DFT results

## m-ZrO2, C_O–Si_Zr center, charge +3, spin 1/2, on the O site with 3 Zr at a mean 2.09 Å, about C1 symmetry, nucleus: Zr with 7 O at 2.03 to 2.35 Å, 3.37 Å from the atom with the most spin
r²SCAN on HSE06 geometries results
⁹¹Zr nuclear quadrupole coupling constant (NQCC): -34.9 MHz
N↑ − N↓ in the atom's Voronoi cell: 0.011 electrons

## wurtzite AlN, Y_Al–Zr_Al center, charge 0, spin 1/2, about Cs symmetry, nucleus: Zr with 5 N at 2.05 to 2.72 Å, part of the defect and with the most spin
r²SCAN on HSE06 geometries results
remark: not checked against measurements; the sign means little, as η is near 1
⁹¹Zr nuclear quadrupole coupling constant (NQCC): 11.9 MHz

## HfZrO4 in Pc, W on Hf's site next to interstitial H, polar orthorhombic phase, Hf and Zr in alternate (001) planes, charge 0, spin 1/2, about C1 symmetry, nucleus: Zr with 7 O at 2.04 to 2.26 Å, 3.49 Å from the atom with the most spin
r²SCAN on HSE06 geometries results
remark: not checked against measurements
⁹¹Zr nuclear quadrupole coupling constant (NQCC): 21.7 MHz

## B1 MgO, Zr_Mg center, charge 0, spin 1, about D4h symmetry, nucleus: Zr with 6 O at 2.21 to 2.28 Å, part of the defect and with the most spin
r²SCAN on HSE06 geometries results
remark: not checked against measurements
⁹¹Zr nuclear quadrupole coupling constant (NQCC): 19.3 MHz

## α-quartz SiO2, As_Si–Zr_Si center, charge 0, spin 1/2, about C1 symmetry, nucleus: Zr with 5 O at 1.92 to 2.84 Å, part of the defect, 3.25 Å from the atom with the most spin
r²SCAN on HSE06 geometries results
remark: this charge is never the stable one
⁹¹Zr nuclear quadrupole coupling constant (NQCC): 43.4 MHz
N↑ − N↓ in the atom's Voronoi cell: 0.000 electrons

## ZrSiO4 in I41/amd, Y on Zr's site next to Y on Zr's site, charge -1, spin 1/2, about Cs symmetry, nucleus: Zr with 8 O at 2.12 to 2.30 Å, 4.1 Å from the atom with the most spin
DD-PBE0 on HSE06 geometries results
⁹¹Zr nuclear quadrupole coupling constant (NQCC): -23.0 MHz
N↑ − N↓ in the atom's Voronoi cell: 0.000 electrons

## monoclinic HfO2, In_Hf–Zr_Hf center, charge 0, spin 1/2, about C1 symmetry, nucleus: Zr with 7 O at 2.02 to 2.27 Å, part of the defect, 3.87 Å from the atom with the most spin
r²SCAN on HSE06 geometries results
⁹¹Zr nuclear quadrupole coupling constant (NQCC): -27.3 MHz
N↑ − N↓ in the atom's Voronoi cell: -0.001 electrons

## bixbyite In2O3, Mg_In–Zr_In center, charge +1, spin 1/2, on the In site with 6 O at a mean 2.18 Å and the In site with 6 O at a mean 2.19 Å, about C1 symmetry, nucleus: Zr with 6 O at 2.05 to 2.20 Å, part of the defect, 4.98 Å from the atom with the most spin
HSE06 results
⁹¹Zr nuclear quadrupole coupling constant (NQCC): 34.0 MHz
EFG asymmetry parameter η: 0.17
N↑ − N↓ in the atom's Voronoi cell: 0.000 electrons

## α-Al2O3, Y_Al–Zr_Al center, charge -1, spin 1, about C1 symmetry, nucleus: Zr with 6 O at 2.09 to 2.22 Å, part of the defect and with the most spin
r²SCAN on HSE06 geometries results
remark: not checked against measurements; the sign means little, as η is near 1
⁹¹Zr nuclear quadrupole coupling constant (NQCC): -27.1 MHz

## cubic Y2O3, Al_Y–Zr_Y center, charge 0, spin 1/2, on the Y site with 6 O at a mean 2.28 Å and the Y site with 6 O at a mean 2.28 Å, about C1 symmetry, nucleus: Zr with 6 O at 2.01 to 2.23 Å, part of the defect, 6.01 Å from the atom with the most spin
HSE06 results
remark: not checked against measurements; the sign means little, as η is near 1
⁹¹Zr nuclear quadrupole coupling constant (NQCC): 29.8 MHz
EFG asymmetry parameter η: 0.95